Calculated properties

With r2SCAN ΔSCF, we obtain for an O atom (neighbours Ga at 1.88 Å (which has 4 O), Zn at 2.00 Å (4 O), In at 2.15 Å (6 O); 3.93 Å from the defect) at an O vacancy holding two H (charge 0; as two H on metals; the missing O was bonded to 1 Ga and 2 Zn; nearest metals Zn at 1.7 Å, Ga at 2.2 Å, Zn at 2.6 Å, Zn at 3.3 Å and Ga at 3.7 Å) in amorphous InGaZnO4 of low density (5.53 g/cm³) (remark: not checked against measurements; a learned potential made the glass; includes a lasting rearrangement of the glass) an O 1s BE shift vs. mean O BE of the defect-free film of -0.48 eV.